Task: estimate the r²SCAN result for Sc4TaRu5 (P4/mmm).
Answer: ρ × λ (worst axis) 13.6 ×10⁻¹⁶ Ω m²

Q: What does r²SCAN give for Ge2In3PdY3 (P-62m, #189)?
A: The V/N is 22.2 Å^3/atom.

Task: estimate the r²SCAN result for Ba3Pd2ScO9 (P-3m1).
Answer: electron occupation of the 5p subshell per barium atom 5.9, mean energy of the filled barium 5p states measured from the Fermi level -10.30 eV, electron occupation of the 4d subshell per palladium atom 7.8, mean energy of the filled palladium 4d states measured from the Fermi level -4.22 eV, electron occupation of the 3d subshell per scandium atom 1.3 and mean energy of the filled scandium 3d states measured from the Fermi level -2.88 eV

Q: What does r²SCAN give for V3WCr4 (P4/mmm)?
A: The C11 is 359 GPa, the C12 is 81.5 GPa, the C13 is 82.1 GPa, the C33 is 322 GPa, the C44 is 53.0 GPa and the C66 is 62.6 GPa.

Q: What does r²SCAN give for IrPt2Zn4 (Cmmm, #65)?
A: The imaginary part of the dielectric constant due to interband transitions at 3 eV is 8.3 and the imaginary part of the dielectric constant due to interband transitions at 5 eV is 6.8.

Q: What does r²SCAN+rVV10 give for AmBi3S6 (P2_1/m, #11)?
A: The saturation magnetization is 0.28 T and the spin polarization of the density of states at the Fermi level is 100 %.

Q: What does r²SCAN give for CuHfNaS3 (P2_1/m, #11)?
A: The magnitude of e²qQ/h at the Cu site is 10.4 MHz, the highest pure quadrupole resonance frequency of copper is 5.23 MHz, the EFG Vzz (Hf) is 5.54 ×10²¹ V/m², the Hf quadrupolar asymmetry parameter ηQ is 0.97, the magnitude of e²qQ/h at the Hf site is 451 MHz and the highest pure quadrupole resonance frequency of hafnium is 86.8 MHz.

Q: What does r²SCAN+U give for MgMn3O12Y4 (P-1, #2)?
A: The T_Curie is 146 K, the TMF is 270 K, the ΘCW is 260 K, the magnon bandwidth is 79 meV, the spin-wave exchange stiffness D is 65 meV Å² and the micromagnetic exchange stiffness is 1.3 pJ/m.

Task: estimate the r²SCAN+rVV10 result for Zn2Sn2Sb3P (C2).
Answer: theoretical SOC-corrected minimum direct gap 0.18 eV

Task: estimate the HSE06 result for strontium phosphate (Sr3(PO4)2) (Cmce, #64).
Answer: theoretical VBM–CBM gap 6.45 eV

Q: What does r²SCAN give for Heusler Au2InTm (Fm-3m, #225)?
A: The electron occupation of the 5p subshell per indium atom is 2.5 and the mean energy of the filled indium 5p states measured from the Fermi level is -3.31 eV.

Task: estimate the r²SCAN+rVV10 result for C32H26N2O2S4 (P-1, #2).
Answer: shear modulus G 4.9 GPa, E 12.8 GPa, transverse contraction ratio 0.32, mass density 1.51 g/cm³, modulus of hydrostatic compression 11.3 GPa and A^U 2.2

Task: estimate the HSE06 result for PtSe2TeY4 (P2/m, #10).
Answer: theoretical VBM–CBM gap 0.00 eV

Task: estimate the r²SCAN result for IrPd3Pt4 (I4/mmm, #139).
Answer: ρ × λ (worst axis) 7.18 ×10⁻¹⁶ Ω m²

Q: What does r²SCAN give for LaZn2Ga2 (I4/mmm)?
A: The shortest Ga–Ga distance is 2.51 Å, the NN Zn–Ga separation is 2.56 Å and the NN La–Ga separation is 3.28 Å.

Q: What does r²SCAN give for Ag2AlAu (P4/nmm, #129)?
A: The real part of the dielectric constant at a wavelength of 633 nm is -15 and the optical dielectric constant (imaginary part, 633 nm) is 17.